Computed values

a-WO3 with 4.1 OH/nm² (W native oxide model), reaction O-H* + Ru(EtCp)2 → O-Ru(EtCp)* + EtCpH (Ru(EtCp)2 = bis(ethylcyclopentadienyl)ruthenium) at a full inhibitor layer of (dimethylamino)trimethylsilane (bound by SiMe3(NMe2) + H* → SiC3H9* + C2H7N; 2.7 per nm²), less one molecule per cell,, 1.46 nm² supercell, gas pressure 10 Pa by transition-state theory on optB88-vdW//r2SCAN+rVV10 (remark: not checked against measurements; no saddle was found; one patch of a glass that a learned potential made; the products lie above the transition state; with estimated vibrations) → log10 of the reactive sticking probability at 250 °C -21.4
pristine TiN(100), reaction [C6H6N]* + Mo(NMe2)4 → NMe2* + [C6H6N]Mo(NMe2)3 (Mo(NMe2)4 = tetrakis(dimethylamido)molybdenum) at a full inhibitor layer of aniline (bound by aniline → C6H6N* + ½ H2; 4.5 per nm²), 1.78 nm² supercell, gas pressure 10 Pa by transition-state theory on rev-vdW-DF2//r2SCAN+rVV10 (remark: not checked against measurements; from a constrained structure, not a true saddle; with estimated vibrations) → log10 of the reactive sticking probability at 250 °C -49.7
gas-phase ligand exchange Ru(CH3)Cp(CO)2 + BH3 → RuHCp(CO)2 + BH2CH3 by transition-state theory with Eckart tunneling on ωB97M-V//ωB97X-D3(BJ) (remark: not checked against measurements) → log10 of the per-collision reaction probability at 100 °C in the high-pressure limit -15.4, log10 of the per-collision reaction probability at 200 °C in the high-pressure limit -13.1, log10 of the per-collision reaction probability at 300 °C in the high-pressure limit -11.6, log10 of the per-collision reaction probability at 400 °C in the high-pressure limit -10.5
the gas-phase abstraction MoOCl4 + CH3 → MoOCl3 + CH3Cl by transition-state theory with Eckart tunneling on ωB97M-V//ωB97X-D3(BJ) (remark: not checked against measurements; overstated, as the saddle lies below the reactants) → log10 of the per-collision reaction probability at 100 °C in the high-pressure limit -2.4, log10 of the per-collision reaction probability at 200 °C in the high-pressure limit -2.4, log10 of the per-collision reaction probability at 300 °C in the high-pressure limit -2.4, log10 of the per-collision reaction probability at 400 °C in the high-pressure limit -2.4